DFT results

compound & space group & case & theory & remark & formation enthalpy [eV] \\
\hline
orthorhombic Si5C & Cmc21 & neutral interstitial F atom (F_i), 60-atom cell, C-rich growth conditions & r2SCAN & - & -3.31 \\
tetragonal Cd3Zn2S3Te2 & I-4m2 & neutral missing Zn atom (V_Zn), 30-atom host supercell, chemical potentials taken from the elemental phases & HSE06 & doubtful: it includes the strain energy of another functional's geometry & 3.51 \\
Cs2SrSn2Se4 & C2/m & neutral Se vacancy (3-fold site), 27-atom cell, from the pure elements & PBEsol & - & 2.32 \\
monoclinic PbCd2Se3 & C2/c & neutral missing Cd atom (V_Cd) (site 1 of 2), 36-atom host supercell, chemical potentials taken from the elemental phases & SevenNet-0+D3(BJ) (machine-learned potential) & - & 1.64 \\
Na2AgTlF6 & R3 & neutral Tl interstitial, 30-atom cell, from the pure elements & r2SCAN & - & 0.37 \\
monoclinic ZnAl4O7 & C2/c & neutral missing O atom (V_O) (site 1 of 4), 48-atom host supercell, chemical potentials taken from the elemental phases & MACE-MPA-0 (machine-learned potential) & - & 6.92 \\
orthorhombic C3N & Cmmm & neutral missing C atom (V_C) (site 1 of 2), 32-atom cell, C-rich growth conditions & rVV10 & - & 7.81 \\
rhombohedral RbLi2YCl6 & R-3 & neutral missing Cl atom (V_Cl), 40-atom host supercell, chemical potentials taken from the elemental phases & r2SCAN & - & 4.80 \\
tetragonal Cr5B2Ge & I4/mcm & neutral Ge antisite on the B site (Ge_B), 32-atom host supercell, chemical potentials taken from the elemental phases & mBEEF & doubtful: it includes the strain energy of another functional's geometry & 2.22 \\
tetragonal Cs3CdH5 & I4/mcm & neutral missing Cd atom (V_Cd), 36-atom host supercell, chemical potentials taken from the elemental phases & r2SCAN & - & 1.40 \\
InGa4AlSb6 & P2 & neutral Sb vacancy (next to 4 Ga), 24-atom cell, from the pure elements & AM05 & doubtful: it includes the strain energy of another functional's geometry & 2.59 \\
trigonal ordered Ba0.25Ca0.75Al2 & P3m1 & neutral Ca antisite on the Al site (Ca_Al) (site 2 of 4), 36-atom host supercell, chemical potentials taken from the elemental phases & PBEsol & - & 0.81 \\
tetragonal CrIr2Zn & P4/mmm & neutral missing Ir atom (V_Ir), 32-atom host supercell, chemical potentials taken from the elemental phases & r2SCAN & - & 2.30 \\
monoclinic Ti5Co6Cu & C2/m & neutral missing Co atom (V_Co) (14-fold site), 24-atom host supercell, chemical potentials taken from the elemental phases & PBEsol & - & 1.22 \\
tetragonal LaAgCuGe2 & I-4m2 & neutral Ag antisite on the Cu site (Ag_Cu), 25-atom host supercell, chemical potentials taken from the elemental phases & HSE06 & doubtful: it includes the strain energy of another functional's geometry & 0.16 \\
tetragonal CdHgGeSe4 & I-4 & neutral Cd antisite on the Hg site (Cd_Hg), 35-atom host supercell, chemical potentials taken from the elemental phases & r2SCAN & - & -0.96 \\
trigonal Ba3Sc2TaO9 & P-3m1 & neutral interstitial Ta (Ta_i), 30-atom host supercell, chemical potentials taken from the elemental phases & r²SCAN+SOC & - & 1.16 \\
monoclinic ordered Ge0.5Si6.5C & Cm & neutral missing Si atom (V_Si) (site 3 of 10), 32-atom host supercell, chemical potentials taken from the elemental phases & vdW-DF-C09 & doubtful: it includes the strain energy of another functional's geometry & 0.85 \\
Ta3Pd & Pm-3n & neutral Pd vacancy, 32-atom cell, Pd-rich & r²SCAN-L & doubtful: it includes the strain energy of another functional's geometry & 3.68 \\
tetragonal Pb2HfRuO6 & I4/m & neutral missing O atom (V_O) (site 2 of 2), 30-atom host supercell, chemical potentials taken from the elemental phases & PBEsol & - & 4.12 \\
tetragonal FeAl5 & I4/mcm & neutral missing Fe atom (V_Fe), 24-atom cell, Al-rich growth conditions & r2SCAN & - & 1.02 \\
monoclinic Pb7S5SeTe & Cm & neutral missing Pb atom (V_Pb) (site 4 of 7), 42-atom host supercell, chemical potentials taken from the elemental phases & HSE06 & doubtful: it includes the strain energy of another functional's geometry & 2.58 \\
rhombohedral MgIn2HfO6 & R3 & neutral missing O atom (V_O) (site 1 of 2), 40-atom host supercell, chemical potentials taken from the elemental phases & optB86b-vdW & doubtful: it includes the strain energy of another functional's geometry & 4.56 \\
cubic Ba4SrB3N6 & Im-3m & neutral missing N atom (V_N), 28-atom host supercell, chemical potentials taken from the elemental phases & MACE-MPA-0 (machine-learned potential) & - & 4.02 \\